Computed values

crystal & method & GB resistance-area product (RA) [fΩ m²] \\
\hline
a Σ5(310) grain boundary in Mo with C in hole 1, in a 2-fold cell & r²SCAN (CP2K, on a learned potential's structure, f shell: True, mesh ang: 28, transmission mesh ang: 130) & 0.971 \\
a (11-24) grain boundary in Ru with its tight atom taken out & r²SCAN (CP2K, on a learned potential's structure, mesh ang: 28, transmission mesh ang: 130) & 0.765 \\
Σ5(310) grain boundary in Cu (structure 2) & r²SCAN (our DFT code, on a learned potential's structure, mesh ang: 28, transmission mesh ang: 130) & 0.206 \\
a Σ3(111) grain boundary in Mo & r²SCAN (our DFT code, on a learned potential's structure) & 0.758 \\